Simulation summary

tetragonal AuAgBeGeO$_{4}$ [I$\bar{4}$] by SevenNet-0 (machine-learned potential) → frequency of the highest optical mode at Γ in the computed cell 764.1 1/cm
monoclinic ZrHfPbCaO$_{6}$ [Cm] by hybrid DFT (HSE06) → frequency of the highest optical mode at Γ in the computed cell 798.9 1/cm
orthorhombic GaLaTe$_{2}$ [Pmc2$_{1}$] by hybrid DFT (HSE06) → frequency of the highest optical mode at Γ in the computed cell 189.0 1/cm
orthorhombic Al$_{3}$Ir$_{3}$Zr$_{2}$HfMg$_{3}$ [Imm2] by DFT (r2SCAN) → frequency of the highest optical mode at Γ in the computed cell 370.5 1/cm, formation energy referenced to the F$\bar{4}$3m phases of MgZrIrAl and MgHfIrAl -0.049 meV per atom
CaMg2Te3 [C2/m] by DFT (PBEsol) → frequency of the highest optical mode at Γ in the computed cell 264.3 1/cm
orthorhombic GaBr [Cmcm] by r2SCAN+D3(BJ) (remark: doubtful: it relaxed to a cell whose proportions differ from the given one's by over 8%) → frequency of the highest optical mode at Γ in the computed cell 329.3 1/cm
rhombohedral GaIr$_{3}$Gd$_{2}$ [R$\bar{3}$m] by SevenNet-l3i5 (machine-learned potential) → frequency of the highest optical mode at Γ in the computed cell 226.2 1/cm
monoclinic Ir$_{4}$SbAs$_{3}$Te$_{4}$ [Cm] by DFT (r2SCAN) → frequency of the highest optical mode at Γ in the computed cell 256.8 1/cm, formation energy referenced to the Pmn21 phases of IrAsTe and IrSbTe 17.00 meV per atom
triclinic Co$_{2}$MnS$_{4}$ [P$\bar{1}$] by DFT (r2SCAN) (remark: not the ground state; doubtful: it relaxed to a cell whose proportions differ from the given one's by over 8%) → frequency of the highest optical mode at Γ in the computed cell 380.3 1/cm, maximum spin magnetic moment on a single atom 4.199 μB
triclinic ordered Ga$_{2}$Se$_{0.5}$S$_{0.5}$Te$_{2}$ [P1] by DFT (PBEsol) → frequency of the highest optical mode at Γ in the computed cell 359.9 1/cm, formation energy referenced to the Cc phases of Ga$_{2}$SeTe$_{2}$ and Ga$_{2}$STe$_{2}$ 0.634 meV per atom, directionally averaged hole effective mass (harmonic mean) 0.300 m₀
Ca4Si2SeS7 [Pm] by PET-OMat-S (machine-learned potential) → frequency of the highest optical mode at Γ in the computed cell 522.4 1/cm, formation energy referenced to the Ama2 phases of Ca$_{2}$SiS$_{4}$ and Ca$_{2}$SiSe$_{4}$ 11.49 meV per atom
tetragonal ordered CoNiAs$_{0.25}$P$_{0.75}$ [I4mm] by MACE-MPA-0 (machine-learned potential) → frequency of the highest optical mode at Γ in the computed cell 449.6 1/cm, formation energy referenced to the P4/nmm phases of CoNiP and CoNiAs 5.369 meV per atom